crystal	symmetry	case	functional	remark	highest optical phonon frequency at Γ [1/cm]
HfTeSe	C2/m	at 4 GPa	rVV10	without LO-TO splitting	206
CsRbCd2P2	P4mm	-1.6% biaxial strain in the (001) plane	PET-MAD-S 1.6+D3(BJ) (machine-learned potential)	without LO-TO splitting	257
RbTaF3	Pm-3m	-	PET-OMAD-S (machine-learned potential)	without LO-TO splitting	446
AuCd₂AlSe₄	No. 121	-	r²SCAN	without LO-TO splitting	343
AuInSTe	No. 24	-	r²SCAN	without LO-TO splitting	279
Ga₅N₃P₂	No. 160	-	r²SCAN	without LO-TO splitting	655
Ge2SnS2Te	P3m1	-	r²SCAN	doubtful: it relaxed to a cell whose proportions differ from the given one's by over 8%; without LO-TO splitting	253
Pb₄Cd₂S₃Se₃	No. 12	-	MACE-MPA-0 (machine-learned potential)	without LO-TO splitting	200
SnSiC	Cm	-	PBEsol	without LO-TO splitting	995
SrCaSc4O8	F-43m	+2.25% biaxial strain in the (110) plane	HSE06	without LO-TO splitting	633
CaTl₂Cl₄	No. 12	-	SevenNet-l3i5 (machine-learned potential)	without LO-TO splitting	216
Y₆BiO₁₂	No. 148	uniaxial [0001] strain of -2.4%	r²SCAN	without LO-TO splitting	649
PbSi₄C₅	No. 82	-	PBEsol	without LO-TO splitting	808
In₂AsN	No. 123	at 4 GPa	HSE06	without LO-TO splitting	275
CaCu4In	F-43m	+1.5% uniaxial strain along [001]	PET-OMat-S (machine-learned potential)	without LO-TO splitting	240
Ga4Pb	I4/m	-	PBEsol	without LO-TO splitting	159
Be2Pb2P3Sb	C2	-	PBEsol	without LO-TO splitting	585
In₃GaAsPSb₂	No. 8	-1.5% isotropic strain within the (001) plane	BEEF-vdW	without LO-TO splitting	319
K₃AgO₂	No. 72	-	PBEsol	without LO-TO splitting	439
La₂Rh₄NiPdB₂	No. 139	uniaxial [001] strain of -3%	r²SCAN	without LO-TO splitting	653
RbLuIn2I6	R3	-	MACE-MPA-0 (machine-learned potential)	without LO-TO splitting	109
Zr2NiZn	P4/mmm	-	r²SCAN	without LO-TO splitting	209
TiZn₂	No. 189	-	SevenNet-0 (machine-learned potential)	without LO-TO splitting	225
InB₃As₂SbP	No. 6	-	HSE06	without LO-TO splitting	757
AlGeO₃	No. 162	at 5 GPa	PBEsol	without LO-TO splitting	817
RbIrS₂	No. 166	-	MACE-MPA-0 (machine-learned potential)	without LO-TO splitting	338
K₂LiYI₆	No. 225	-	PBEsol	without LO-TO splitting	224
W₂GaP	No. 99	at the lattice parameters of W₂SiP	PET-OMAD-S (machine-learned potential)	without LO-TO splitting	310
VWS₄	No. 38	at the lattice parameters of NbWS₄	HSE06+D3(BJ)	doubtful; without LO-TO splitting	469
NbS₂F₂	No. 2	at 2 GPa	rVV10	without LO-TO splitting	560
InGaAsSb	No. 25	-	r²SCAN	without LO-TO splitting	238
Mg₂Cd₃S₃Se₂	No. 160	+3% isotropic strain within the (0001) plane	r²SCAN	without LO-TO splitting	356